Computed values

Q: What does r²SCAN+rVV10 give for neutral Va<sub>Se</sub> (site 2 of 3) in WMo<sub>3</sub>Se<sub>6</sub>Te<sub>2</sub> [Imm2] (24-atom host supercell, chemical potentials taken from the elemental phases)?
A: The energy of formation is 3.47 eV.

Task: estimate the HSE06 result for SrNiAl<sub>2</sub>(11-20) surface [R3m] (6.3 Å thin film) (remark: doubtful: it includes the strain energy of another functional's geometry).
Answer: surface energy 1.03 J m-2